Zn5TeS4 (space group I-4m2)
functional: r²SCAN+rVV10
magnetic moment: 0.0 μB per atom

Sr2Ti3Ta4O18 (strontium titanium tantalum oxide) (space group P21/c)
functional: r2SCAN
magnetic moment: 0.0 μB per atom

Fe2Ge3O8 (space group P63mc)
functional: HSE06
magnetic moment: 0.0 μB per atom

ScTi2PtN (scandium titanium platinum nitride) (space group I4/mcm)
functional: r2SCAN
magnetic moment: 0.0 μB per atom

Bi2Ge2Se5 (space group P-3m1)
functional: r2SCAN
magnetic moment: 0.0 μB per atom

Cd4ZnS5 (space group R3m)
functional: r2SCAN
magnetic moment: 0.0 μB per atom

Zr4GeC2 (space group Cmcm)
functional: r2SCAN
magnetic moment: 0.0 μB per atom

Ag2MgSiS4 (space group Pc)
functional: r2SCAN
magnetic moment: 0.0 μB per atom

intermetallic YCu5Al7 (space group Imm2)
functional: r2SCAN
magnetic moment: 0.0 μB per atom

HfNbB4 (space group Immm)
functional: r²SCAN+rVV10
magnetic moment: 0.0 μB per atom

La3Pd4Si4 (lanthanum palladium silicide) (space group Immm)
functional: r2SCAN
magnetic moment: 0.0 μB per atom

half-Heusler TbNiBi
functional: r2SCAN
remark: 4f moments left out
magnetic moment: 0.0 μB per atom

Pt9Zn2Sb (space group P4/mmm)
functional: LDA
magnetic moment: 0.0 μB per atom

CdAsP (space group I212121)
functional: HSE06
magnetic moment: 0.0 μB per atom

KScS2 (potassium scandium sulfide) (space group R-3m)
functional: r²SCAN+rVV10
magnetic moment: 0.0 μB per atom

Gd2US5 (gadolinium uranium sulfide) (space group Pnma)
functional: r2SCAN
remark: the magnetic order is undecided
magnetic moment: 0.2 μB per atom

Bi2SbTe3 (space group P-3m1)
functional: r2SCAN
magnetic moment: 0.0 μB per atom

Hf2GaC (hafnium gallium carbide) (space group P63/mmc)
functional: PBEsol
magnetic moment: 0.0 μB per atom

FeGa8Sn7F40 (space group C2)
functional: r2SCAN
remark: the magnetic order is undecided
magnetic moment: 0.1 μB per atom

Sr6CaHf(BO3)6 (space group R-3)
functional: r2SCAN
magnetic moment: 0.0 μB per atom

BiGaO3 (bismuth gallium oxide) (space group R3m)
functional: r2SCAN
magnetic moment: 0.0 μB per atom

Mg4Ni5Sb4 (magnesium nickel antimonide) (space group R3m)
functional: r²SCAN+rVV10
magnetic moment: 0.0 μB per atom

Mg8HgCd3Zn4S16 (space group I-4m2)
functional: r²SCANh
magnetic moment: 0.0 μB per atom

Mg15HgCd8Te8Se16 (space group P1)
functional: HSEsol
magnetic moment: 0.0 μB per atom

Cu3Au-type VIr3
functional: r2SCAN
magnetic moment: 0.0 μB per atom

potassium tetrasilicate (space group P-1)
functional: r2SCAN
magnetic moment: 0.0 μB per atom

intermetallic FeRh5Al4 (space group P4/mmm)
functional: r2SCAN
magnetic moment: 0.4 μB per atom

intermetallic PrMgIn (space group P-62m)
functional: r2SCAN
remark: 4f moments left out
magnetic moment: 0.0 μB per atom

cubic zinc nitride
functional: r²SCAN+rVV10
magnetic moment: 0.0 μB per atom

Ba8CuZn7As8F8 (space group I-4m2)
functional: r²SCANh
magnetic moment: 0.0 μB per atom

Ta3NbC4 (tantalum niobium carbide) (space group P-6m2)
functional: r2SCAN
magnetic moment: 0.0 μB per atom

ScTe (space group P63/mmc)
functional: PBEsol
magnetic moment: 0.0 μB per atom